Task: estimate the HSE06 on r2SCAN geometries result for an O atom (neighbours Ga at 1.84 Å (which has 4 O), Zn at 1.88 Å (3 O), In at 2.12 Å (5 O); 2.65 Å from the defect) at interstitial H (charge 0; as H on metal; nearest metals Zn at 1.6 Å, Ga at 3.5 Å, Ga at 4.1 Å, Ga at 4.2 Å and In at 4.4 Å) in reduced-density amorphous InGaZnO₄ (ρ = 4.75 g cm⁻³) (remark: a learned potential made the glass; this form is never the stable one in HSE06).
Answer: s-orbital spin population in the atom's PAW sphere 0.006 electrons and on-site p spin magnetisation within the PAW radius 0.149 electrons

Q: What does HSE06-D3(BJ)//r2SCAN+rVV10 give for the etch step (*O)TiF3 + HF(g) → *OH + TiF4(g) (HF breaking the last Ti-O back bond; once the site has reacted with 2 HF; Ti in place of the reacting Si atom; the site also has a dative bond to *OH) on low-cristobalite SiO₂(101) carrying 4.9 single silanol (≡Si–OH) sites per nm² (1.63 nm² surface cell)?
A: The computed band gap of the thin slab before the reaction step, including surface states is 5.86 eV, the energy of the highest occupied state of the initial slab, referenced to vacuum is -9.14 eV, the lowest unoccupied level of the slab relative to the vacuum level before reaction is -3.28 eV, the computed thin-slab band gap including surface states at the transition state is 5.41 eV, the computed electronic gap of the thin product slab (surface states included, no gas-phase products present) is 7.47 eV and the highest occupied orbital energy ε_HOMO of the slab relative to E_vac (post-step, any volatile product removed) is -8.82 eV.